First-principles data

With LC-ωPBE-D3(BJ)/SMD//B3LYP-D4, we obtain for the aqueous cleavage of the Si-Cl bond of Si(SiH3)3-Cl (a cluster model of silicon after a halogen's etch) by HF (1 further explicit water, etchant at 1 mol/L, associative path) (remark: this method missed its lab check) a Gibbs energy of the reactant complex relative to the separated reactants (25 °C) of 32.1 kJ/mol, a Gibbs energy of the intermediate relative to the separated reactants (adduct, 25 °C) of 51.8 kJ/mol and a Gibbs energy of the product complex relative to the separated reactants (25 °C) of 32.8 kJ/mol.

Calculations on the aqueous Al(OH)2(H2O)-AsH2 + HBr reaction (Al–As cleavage, AlAs cluster model) (3 further explicit waters, etchant at 1 mol/L, its parts already together, direct path with no adduct) with r2SCAN-D4/SMD//B3LYP-D4 (remark: this method missed its lab check; includes the metal's uptake of water; the metal may hold too few waters) yield a Gibbs energy of the reactant complex relative to the separated reactants (25 °C) of -25.4 kJ/mol, a Gibbs energy of the first transition state relative to the separated reactants (H transfer, 25 °C) of 10.2 kJ/mol, a Gibbs energy of the intermediate relative to the separated reactants (with the bond whole and no new group other than water on the metal, 25 °C) of -68.0 kJ/mol, a Gibbs energy of the second transition state relative to the separated reactants (Al-Br forms and Al-As breaks, 25 °C) of -27.9 kJ/mol and a Gibbs energy of the product complex relative to the separated reactants (25 °C) of -79.5 kJ/mol.

With ωB97M-V/C-PCM//B3LYP-D4, we obtain for the aqueous AlF2(H2O)-OAl(OH)2(H2O) + HCl reaction (Al–O cleavage, Al2O3 cluster model) (3 further explicit waters, etchant at 1 mol/L, its parts already together, a path on which the metal first binds the new group) (remark: this method missed its lab check; includes the metal's uptake of water; the metal may hold too few waters; forms with a further bridge, which can be much lower, were left out) a Gibbs energy of the reactant complex relative to the separated reactants (25 °C) of -70.7 kJ/mol, a Gibbs energy of the first transition state relative to the separated reactants (Al-Cl forms, 25 °C) of -46.3 kJ/mol, a Gibbs energy of the intermediate relative to the separated reactants (with the bond whole and a new group other than water on the metal, 25 °C) of -60.2 kJ/mol and a Gibbs energy of the product complex relative to the separated reactants (25 °C) of -46.4 kJ/mol.

With r2SCAN-D4/SMD//B3LYP-D4, we obtain for the aqueous cleavage of the Al-N bond of AlCl2(H2O)-NH2 (a cluster model of AlN) by H3PO4 (3 further explicit waters, etchant at 1 mol/L, a path on which the metal first binds the new group) (remark: this method missed its lab check; includes the metal's uptake of water; the metal may hold too few waters) a Gibbs energy of the reactant complex relative to the separated reactants (25 °C) of -28.3 kJ/mol, a Gibbs energy of the first transition state relative to the separated reactants (Al-O forms, 25 °C) of 9.0 kJ/mol, a Gibbs energy of the first intermediate relative to the separated reactants (with the bond whole and a new group other than water on the metal, 25 °C) of -5.2 kJ/mol, a Gibbs energy of the second transition state relative to the separated reactants (3 H transfers, 25 °C) of -8.6 kJ/mol, a Gibbs energy of the second intermediate relative to the separated reactants (with the bond whole and a new group other than water on the metal, 25 °C) of -48.3 kJ/mol and a Gibbs energy of the third transition state relative to the separated reactants (Al-N breaks and H transfer, 25 °C) of 15.2 kJ/mol.

Calculations on the aqueous cleavage of the Ge-O bond of Ge(OH)3-OSiH3 (a cluster model of SiGe's oxide) by F⁻ (1 further explicit water, etchant at 1 mol/L, associative path) with PBE0-D3(BJ)/SMD//B3LYP-D4 (remark: this method missed its lab check; with so few waters the separated reactants lie too high, so the etchant seems too reactive) yield a Gibbs energy of the reactant complex relative to the separated reactants (25 °C) of -16.1 kJ/mol, a Gibbs energy of the first transition state relative to the separated reactants (Ge-F forms, 25 °C) of -3.1 kJ/mol, a Gibbs energy of the intermediate relative to the separated reactants (adduct, 25 °C) of -30.8 kJ/mol, a Gibbs energy of the second transition state relative to the separated reactants (Ge-O breaks, 25 °C) of 19.9 kJ/mol and a Gibbs energy of the product complex relative to the separated reactants (25 °C) of -18.8 kJ/mol.

With ωB97M-V/SMD//B3LYP-D4, we obtain for the Si(OH)F2-GeH3 + HO2⁻ reaction in aqueous solution (Si–Ge bond oxidation, SiGe cluster model) (3 further explicit waters, etchant at 1 mol/L, multistep oxidation) (remark: this method missed its lab check) a Gibbs energy of the reactant complex relative to the separated reactants (25 °C) of -32.6 kJ/mol, a Gibbs energy of the intermediate relative to the separated reactants (adduct, 25 °C) of -41.0 kJ/mol, a Gibbs energy of the second transition state relative to the separated reactants (Ge-O forms, Si-Ge breaks, O-O breaks and H transfer, 25 °C) of -12.0 kJ/mol and a Gibbs energy of the product complex relative to the separated reactants (25 °C) of -511.0 kJ/mol.

With PBE0-D3(BJ)/SMD//B3LYP-D4, we obtain for the aqueous etch step in which HF2⁻ breaks the Si-O bond of the Si(CH2CH2CF3)(CH3)2-OSiH3 cluster (a model for a silylated oxide or low-k layer) (3 further explicit waters, etchant at 1 mol/L, associative path) (remark: this method missed its lab check) a Gibbs energy of the reactant complex relative to the separated reactants (25 °C) of 35.6 kJ/mol, a Gibbs energy of the first transition state relative to the separated reactants (Si-F forms and 2 H transfers, 25 °C) of 93.3 kJ/mol, a Gibbs energy of the intermediate relative to the separated reactants (adduct, 25 °C) of 88.5 kJ/mol, a Gibbs energy of the second transition state relative to the separated reactants (Si-O breaks and H transfer, 25 °C) of 91.8 kJ/mol and a Gibbs energy of the product complex relative to the separated reactants (25 °C) of 34.0 kJ/mol.

With PBE0-D3(BJ)/SMD//B3LYP-D4, we obtain for the Si-N bond-breaking reaction in wet etching of silicon nitride (modeled as a Si(OH)F2-NHSiH3 cluster) by aqueous HF2⁻ with NH4⁺ (3 further explicit waters, etchant at 1 mol/L, its parts already together, associative path) (remark: this method missed its lab check) a Gibbs energy of the reactant complex relative to the separated reactants (25 °C) of 7.4 kJ/mol, a Gibbs energy of the first transition state relative to the separated reactants (Si-F forms, 25 °C) of 33.7 kJ/mol, a Gibbs energy of the first intermediate relative to the separated reactants (adduct, 25 °C) of 4.7 kJ/mol, a Gibbs energy of the second transition state relative to the separated reactants (2 H transfers, 25 °C) of 14.3 kJ/mol, a Gibbs energy of the second intermediate relative to the separated reactants (adduct, 25 °C) of -4.7 kJ/mol and a Gibbs energy of the third transition state relative to the separated reactants (Si-O forms, 25 °C) of 24.2 kJ/mol.

With LC-ωPBE-D3(BJ)/SMD//B3LYP-D4, we obtain for the SiF3-Ge(GeH3)3 + HO2⁻ reaction in aqueous solution (Si–Ge bond oxidation, SiGe cluster model) (3 further explicit waters, etchant at 1 mol/L, multistep oxidation) (remark: this method missed its lab check) a Gibbs energy of the reactant complex relative to the separated reactants (25 °C) of 22.3 kJ/mol, a Gibbs energy of the intermediate relative to the separated reactants (adduct, 25 °C) of -47.6 kJ/mol, a Gibbs energy of the second transition state relative to the separated reactants (Ge-O forms, Si-Ge breaks, O-O breaks and H transfer, 25 °C) of 7.7 kJ/mol and a Gibbs energy of the product complex relative to the separated reactants (25 °C) of -503.0 kJ/mol.

With ωB97M-V/SMD//B3LYP-D4, we obtain for the aqueous cleavage of the Si-C bond of Si(OSiH3)2(OH)-CH3 (a cluster model of a low-k organosilicate) by HF with H3O⁺ (3 further explicit waters, etchant at 1 mol/L, its parts already together, associative path) (remark: this method missed its lab check) a Gibbs energy of the reactant complex relative to the separated reactants (25 °C) of 24.8 kJ/mol, a Gibbs energy of the first transition state relative to the separated reactants (Si-F forms and 3 H transfers, 25 °C) of 71.2 kJ/mol, a Gibbs energy of the intermediate relative to the separated reactants (adduct, 25 °C) of 36.9 kJ/mol, a Gibbs energy of the second transition state relative to the separated reactants (Si-C breaks and 2 H transfers, 25 °C) of 164.6 kJ/mol and a Gibbs energy of the product complex relative to the separated reactants (25 °C) of -85.6 kJ/mol.

Calculations on the aqueous cleavage of the Zr-O bond of Zr(OH)3-OZr(OH)3 (a cluster model of ZrO2) by OH⁻ (2 further explicit waters, etchant at 1 mol/L, hydrolysis) with ωB97M-V/C-PCM//B3LYP-D4 (remark: this method missed its lab check; includes the metal's uptake of water; the metal may hold too few waters; forms with a further bridge, which can be much lower, were left out) yield a Gibbs energy of the reactant complex relative to the separated reactants (25 °C) of -152.6 kJ/mol, a Gibbs energy of the transition state relative to the separated reactants (Zr-O breaks, 25 °C) of -83.6 kJ/mol and a Gibbs energy of the product complex relative to the separated reactants (25 °C) of -106.0 kJ/mol.

Calculations on the aqueous reaction in which H2SO5 oxidizes the silicon–silicon bond of Si(OH)F-Si on an edge of the hydrogen-capped ten-silicon cage representing the silicon (100) face (3 further explicit waters, etchant at 1 mol/L, its parts already together, multistep oxidation) with r2SCAN-D4/SMD//B3LYP-D4 (remark: this method missed its lab check) yield a Gibbs energy of the reactant complex relative to the separated reactants (25 °C) of 14.3 kJ/mol, a Gibbs energy of the first transition state relative to the separated reactants (Si-O forms and H transfer, 25 °C) of 54.7 kJ/mol, a Gibbs energy of the intermediate relative to the separated reactants (adduct, 25 °C) of 49.7 kJ/mol, a Gibbs energy of the second transition state relative to the separated reactants (Si-O forms, Si-Si breaks, O-O breaks and H transfer, 25 °C) of 41.9 kJ/mol and a Gibbs energy of the product complex relative to the separated reactants (25 °C) of -496.4 kJ/mol.

Calculations on the aqueous oxidation of the Si-Si bond of SiF3-Si(SiH3)(GeH3)2 (a cluster model of SiGe) by HO2⁻ (3 further explicit waters, etchant at 1 mol/L, multistep oxidation) with ωB97M-V/SMD//B3LYP-D4 (remark: this method missed its lab check) yield a Gibbs energy of the reactant complex relative to the separated reactants (25 °C) of 16.4 kJ/mol, a Gibbs energy of the intermediate relative to the separated reactants (adduct, 25 °C) of -57.9 kJ/mol, a Gibbs energy of the second transition state relative to the separated reactants (Si-O forms, Si-Si breaks, O-O breaks and H transfer, 25 °C) of -18.5 kJ/mol and a Gibbs energy of the product complex relative to the separated reactants (25 °C) of -577.0 kJ/mol.

Calculations on aqueous-phase scission of the niobium–oxygen bond in NbO(OH)2-ONbO(OH)2 (a molecular model for Nb2O5) by H2O2 (whose oxygen–oxygen bond stays intact) (3 further explicit waters, etchant at 1 mol/L, a path on which the metal first binds the new group) with LC-ωPBE-D3(BJ)/SMD//B3LYP-D4 (remark: this method missed its lab check; includes the metal's uptake of water; the metal may hold too few waters; forms with a further bridge, which can be much lower, were left out) yield a Gibbs energy of the reactant complex relative to the separated reactants (25 °C) of -16.6 kJ/mol, a Gibbs energy of the second intermediate relative to the separated reactants (with the bond whole and a new group other than water on the metal, 25 °C) of -18.6 kJ/mol and a Gibbs energy of the third transition state relative to the separated reactants (H transfer, 25 °C) of -16.5 kJ/mol.

With DLPNO-CCSD(T)/CBS//B3LYP-D4 plus ωB97M-V/SMD solvation, we obtain for aqueous silicon–hydrogen bond oxidation in the Si(SiH3)3–H cluster model of Si with HO2⁻ as the oxidant (no further explicit waters, etchant at 1 mol/L, multistep oxidation) (remark: this method missed its lab check; with so few waters the separated reactants lie too high, so the etchant seems too reactive) a Gibbs energy of the reactant complex relative to the separated reactants (25 °C) of 25.8 kJ/mol, a Gibbs energy of the intermediate relative to the separated reactants (adduct, 25 °C) of -2.0 kJ/mol, a Gibbs energy of the second transition state relative to the separated reactants (H-O forms, Si-H breaks and O-O breaks, 25 °C) of 47.7 kJ/mol and a Gibbs energy of the product complex relative to the separated reactants (25 °C) of -431.1 kJ/mol.

With LC-ωPBE-D3(BJ)/SMD//B3LYP-D4, we obtain for the wet-etch reaction in which aqueous NH2O⁻ breaks the Si-Si bond of silicon modeled as a SiF3-SiH3 cluster (3 further explicit waters, etchant at 1 mol/L, associative path) (remark: this method missed its lab check) a Gibbs energy of the reactant complex relative to the separated reactants (25 °C) of 40.7 kJ/mol, a Gibbs energy of the first intermediate relative to the separated reactants (adduct, 25 °C) of -43.8 kJ/mol, a Gibbs energy of the second transition state relative to the separated reactants (Si-O forms and H transfer, 25 °C) of -18.8 kJ/mol, a Gibbs energy of the second intermediate relative to the separated reactants (adduct, 25 °C) of -64.9 kJ/mol, a Gibbs energy of the third transition state relative to the separated reactants (Si-N breaks, 25 °C) of -44.8 kJ/mol and a Gibbs energy of the third intermediate relative to the separated reactants (adduct, 25 °C) of -80.1 kJ/mol.

Calculations on the aqueous cleavage of the Si-Si bond of SiH3-SiH3 (a cluster model of silicon) by OH⁻ (2 further explicit waters, etchant at 1 mol/L, associative path) with PBE0-D3(BJ)/SMD//B3LYP-D4 (remark: this method missed its lab check) yield a Gibbs energy of the reactant complex relative to the separated reactants (25 °C) of 29.4 kJ/mol, a Gibbs energy of the first transition state relative to the separated reactants (Si-O forms, 25 °C) of 40.5 kJ/mol, a Gibbs energy of the first intermediate relative to the separated reactants (adduct, 25 °C) of 28.4 kJ/mol, a Gibbs energy of the second intermediate relative to the separated reactants (with the bond broken and a new group on the center, 25 °C) of 17.7 kJ/mol, a Gibbs energy of the third transition state relative to the separated reactants (H transfer, 25 °C) of 17.0 kJ/mol and a Gibbs energy of the product complex relative to the separated reactants (25 °C) of -65.4 kJ/mol.

With DLPNO-CCSD(T)/CBS//B3LYP-D4 plus ωB97M-V/SMD solvation, we obtain for the reaction in water in which the ClO⁻ anion oxidizes the Ge–H bond of GeH3-H (3 further explicit waters, etchant at 1 mol/L, one-step oxidation) (remark: this method missed its lab check) a Gibbs energy of the reactant complex relative to the separated reactants (25 °C) of 27.8 kJ/mol, a Gibbs energy of the transition state relative to the separated reactants (Ge-O forms, H-O forms, Ge-H breaks and O-Cl breaks, 25 °C) of 124.3 kJ/mol and a Gibbs energy of the product complex relative to the separated reactants (25 °C) of -321.2 kJ/mol.

Calculations on the aqueous oxidation of the Si-Si bond of SiH2-SiH2 in the ring SiH2(SiH2)4 (a cluster model of amorphous silicon) by peracetic acid (3 further explicit waters, etchant at 1 mol/L, multistep oxidation) with ωB97M-V/C-PCM//B3LYP-D4 (remark: this method missed its lab check) yield a Gibbs energy of the reactant complex relative to the separated reactants (25 °C) of 26.7 kJ/mol, a Gibbs energy of the intermediate relative to the separated reactants (adduct, 25 °C) of 106.0 kJ/mol, a Gibbs energy of the second transition state relative to the separated reactants (Si-O forms, Si-Si breaks, O-O breaks and H transfer, 25 °C) of 119.2 kJ/mol and a Gibbs energy of the product complex relative to the separated reactants (25 °C) of -463.2 kJ/mol.

With ωB97M-V/SMD//B3LYP-D4, we obtain for the wet-etch step in which aqueous F⁻ with NH4⁺ cleaves the Si-Si bond of SiH(OH)2-SiH3 (cluster model of Si) (3 further explicit waters, etchant at 1 mol/L, its parts already together, associative path) (remark: this method missed its lab check) a Gibbs energy of the reactant complex relative to the separated reactants (25 °C) of 11.0 kJ/mol, a Gibbs energy of the first transition state relative to the separated reactants (Si-F forms, 25 °C) of 34.8 kJ/mol, a Gibbs energy of the first intermediate relative to the separated reactants (adduct, 25 °C) of 22.9 kJ/mol, a Gibbs energy of the second transition state relative to the separated reactants (Si-Si breaks, 25 °C) of 45.6 kJ/mol, a Gibbs energy of the second intermediate relative to the separated reactants (with the bond broken and a new group on the center, 25 °C) of 24.7 kJ/mol and a Gibbs energy of the product complex relative to the separated reactants (25 °C) of -92.3 kJ/mol.

With r2SCAN-D4/SMD//B3LYP-D4, we obtain for the oxidation of the Si–Ge bond in the SiGe cluster model SiH2(GeH3)-GeH3 by H2O2 in aqueous solution (no further explicit waters, etchant at 1 mol/L, one-step oxidation) (remark: this method missed its lab check) a Gibbs energy of the reactant complex relative to the separated reactants (25 °C) of 25.4 kJ/mol, a Gibbs energy of the transition state relative to the separated reactants (Si-O forms, Ge-O forms, Si-Ge breaks and O-O breaks, 25 °C) of 157.3 kJ/mol and a Gibbs energy of the product complex relative to the separated reactants (25 °C) of -400.1 kJ/mol.

Calculations on silicon–hydrogen bond cleavage in SiH(OH)2-H by HF under aqueous conditions (3 further explicit waters, etchant at 1 mol/L, associative path) with r2SCAN-D4/SMD//B3LYP-D4 (remark: this method missed its lab check) yield a Gibbs energy of the reactant complex relative to the separated reactants (25 °C) of 12.5 kJ/mol, a Gibbs energy of the first transition state relative to the separated reactants (Si-F forms and 2 H transfers, 25 °C) of 42.7 kJ/mol, a Gibbs energy of the intermediate relative to the separated reactants (adduct, 25 °C) of 37.6 kJ/mol, a Gibbs energy of the second transition state relative to the separated reactants (Si-H breaks and H transfer, 25 °C) of 45.9 kJ/mol and a Gibbs energy of the product complex relative to the separated reactants (25 °C) of -99.0 kJ/mol.

Calculations on the aqueous cleavage of the Si-O bond of Si(OH)F2-OSi(OH)3 (a cluster model of SiO2) by H2F3⁻ (3 further explicit waters, etchant at 1 mol/L, associative path) with r2SCAN-D4/SMD//B3LYP-D4 (remark: this method missed its lab check) yield a Gibbs energy of the reactant complex relative to the separated reactants (25 °C) of -20.2 kJ/mol, a Gibbs energy of the first transition state relative to the separated reactants (Si-F forms, 25 °C) of 4.5 kJ/mol, a Gibbs energy of the first intermediate relative to the separated reactants (adduct, 25 °C) of -17.4 kJ/mol, a Gibbs energy of the second transition state relative to the separated reactants (H transfer, 25 °C) of -13.0 kJ/mol, a Gibbs energy of the second intermediate relative to the separated reactants (adduct, 25 °C) of -24.6 kJ/mol and a Gibbs energy of the third transition state relative to the separated reactants (Si-F forms and H transfer, 25 °C) of -1.7 kJ/mol.

Calculations on the breaking of the In-N bond in a cluster model of InN, In(OH)F(H2O)-NHIn(OH)2(H2O), on reaction with OH⁻ in the aqueous phase (3 further explicit waters, etchant at 1 mol/L, hydrolysis) with ωB97M-V/C-PCM//B3LYP-D4 (remark: this method missed its lab check; includes the metal's uptake of water; the metal may hold too few waters; forms with a further bridge, which can be much lower, were left out) yield a Gibbs energy of the reactant complex relative to the separated reactants (25 °C) of -95.7 kJ/mol and a Gibbs energy of the product complex relative to the separated reactants (25 °C) of -107.8 kJ/mol.

Calculations on Si–N bond cleavage in the silicon nitride cluster model Si(NHSiH3)(NH2)2-NHSiH3 by HF with HCl in aqueous solution (3 further explicit waters, etchant at 1 mol/L, its parts already together, associative path) with LC-ωPBE-D3(BJ)/SMD//B3LYP-D4 (remark: this method missed its lab check) yield a Gibbs energy of the reactant complex relative to the separated reactants (25 °C) of -35.0 kJ/mol, a Gibbs energy of the first transition state relative to the separated reactants (Si-F forms, 25 °C) of -17.3 kJ/mol, a Gibbs energy of the first intermediate relative to the separated reactants (adduct, 25 °C) of -111.0 kJ/mol, a Gibbs energy of the second transition state relative to the separated reactants (Si-O forms, 25 °C) of -63.8 kJ/mol, a Gibbs energy of the second intermediate relative to the separated reactants (adduct, 25 °C) of -71.9 kJ/mol and a Gibbs energy of the third transition state relative to the separated reactants (2 H transfers, 25 °C) of -66.0 kJ/mol.

With ωB97M-V/C-PCM//B3LYP-D4, we obtain for the OH⁻ etching of the Si-H bond of the SiH(CH3)2-H cluster (model for H-rich SiC or SiCO) in water (3 further explicit waters, etchant at 1 mol/L, associative path) (remark: this method missed its lab check) a Gibbs energy of the reactant complex relative to the separated reactants (25 °C) of 37.4 kJ/mol, a Gibbs energy of the first transition state relative to the separated reactants (Si-O forms, 25 °C) of 65.9 kJ/mol, a Gibbs energy of the first intermediate relative to the separated reactants (adduct, 25 °C) of 58.4 kJ/mol, a Gibbs energy of the second transition state relative to the separated reactants (Si-H breaks, 25 °C) of 76.6 kJ/mol, a Gibbs energy of the second intermediate relative to the separated reactants (with the bond broken and a new group on the center, 25 °C) of 30.0 kJ/mol and a Gibbs energy of the product complex relative to the separated reactants (25 °C) of -68.3 kJ/mol.

Calculations on the aqueous Ge(OH)3-OGe(OH)3 + HF reaction (Ge–O cleavage, GeO2 cluster model) (2 further explicit waters, etchant at 1 mol/L, associative path) with ωB97M-V/SMD//B3LYP-D4 (remark: this method missed its lab check) yield a Gibbs energy of the reactant complex relative to the separated reactants (25 °C) of 14.3 kJ/mol, a Gibbs energy of the first transition state relative to the separated reactants (Ge-F forms and H transfer, 25 °C) of 40.3 kJ/mol, a Gibbs energy of the first intermediate relative to the separated reactants (adduct, 25 °C) of 24.9 kJ/mol, a Gibbs energy of the second intermediate relative to the separated reactants (adduct, 25 °C) of 12.1 kJ/mol and a Gibbs energy of the product complex relative to the separated reactants (25 °C) of 14.0 kJ/mol.

Calculations on the aqueous cleavage of the Si-Sb bond of SiH2(OH)-SbH2 (a cluster model of antimony-doped silicon) by water (helped by NH3) (3 further explicit waters, etchant at 1 mol/L, associative path) with ωB97M-V/SMD//B3LYP-D4 (remark: this method missed its lab check) yield a Gibbs energy of the reactant complex relative to the separated reactants (25 °C) of 18.3 kJ/mol, a Gibbs energy of the first transition state relative to the separated reactants (Si-O forms and H transfer, 25 °C) of 48.8 kJ/mol, a Gibbs energy of the first intermediate relative to the separated reactants (adduct, 25 °C) of 42.4 kJ/mol, a Gibbs energy of the second transition state relative to the separated reactants (Si-Sb breaks, 25 °C) of 54.7 kJ/mol, a Gibbs energy of the second intermediate relative to the separated reactants (with the bond broken and a new group on the center, 25 °C) of -10.0 kJ/mol and a Gibbs energy of the third transition state relative to the separated reactants (H transfer, 25 °C) of 17.9 kJ/mol.

With PBE0-D3(BJ)/SMD//B3LYP-D4, we obtain for the aqueous SiF3-OSi(OH)3 + HF reaction (Si–O cleavage, SiO2 cluster model) (no further explicit waters, etchant at 1 mol/L, associative path) (remark: this method missed its lab check) a Gibbs energy of the reactant complex relative to the separated reactants (25 °C) of 7.4 kJ/mol, a Gibbs energy of the first transition state relative to the separated reactants (Si-F forms and H transfer, 25 °C) of 101.2 kJ/mol, a Gibbs energy of the intermediate relative to the separated reactants (adduct, 25 °C) of 20.6 kJ/mol and a Gibbs energy of the product complex relative to the separated reactants (25 °C) of 21.2 kJ/mol.

With r2SCAN-D4/SMD//B3LYP-D4, we obtain for the aqueous oxidation of the Si-H bond of Si-H on the dimer of a nine-atom cage cut from Si(100) and capped with H (a cluster model of silicon) by H2O2 with NH3 (3 further explicit waters, etchant at 1 mol/L, its parts already together, multistep oxidation) (remark: this method missed its lab check) a Gibbs energy of the reactant complex relative to the separated reactants (25 °C) of 29.1 kJ/mol, a Gibbs energy of the first transition state relative to the separated reactants (Si-O forms, 25 °C) of 61.9 kJ/mol, a Gibbs energy of the intermediate relative to the separated reactants (adduct, 25 °C) of 50.1 kJ/mol, a Gibbs energy of the second transition state relative to the separated reactants (H-O forms, Si-H breaks and O-O breaks, 25 °C) of 64.5 kJ/mol and a Gibbs energy of the product complex relative to the separated reactants (25 °C) of -385.8 kJ/mol.

Calculations on the aqueous cleavage of the Sc-O bond of Sc(OH)2(H2O)-OSi(OH)3 (a cluster model of a silicate of Sc) by HF (3 further explicit waters, etchant at 1 mol/L, a path on which the metal first binds the new group) with PBE0-D3(BJ)/SMD//B3LYP-D4 (remark: this method missed its lab check; includes the metal's uptake of water; the metal may hold too few waters; forms with a further bridge, which can be much lower, were left out) yield a Gibbs energy of the reactant complex relative to the separated reactants (25 °C) of -57.2 kJ/mol, a Gibbs energy of the first transition state relative to the separated reactants (Sc-F forms, 25 °C) of -34.6 kJ/mol, a Gibbs energy of the intermediate relative to the separated reactants (with the bond whole and a new group other than water on the metal, 25 °C) of -81.6 kJ/mol, a Gibbs energy of the second transition state relative to the separated reactants (Sc-O breaks, 25 °C) of -29.2 kJ/mol and a Gibbs energy of the product complex relative to the separated reactants (25 °C) of -68.8 kJ/mol.

Calculations on the aqueous cleavage of the Si-O bond of Si(OH)3-OH by water (helped by NH4⁺) (3 further explicit waters, etchant at 1 mol/L, associative path) with ωB97M-V/SMD//B3LYP-D4 (remark: this method missed its lab check) yield a Gibbs energy of the reactant complex relative to the separated reactants (25 °C) of 17.6 kJ/mol, a Gibbs energy of the intermediate relative to the separated reactants (adduct, 25 °C) of 91.1 kJ/mol and a Gibbs energy of the product complex relative to the separated reactants (25 °C) of 20.0 kJ/mol.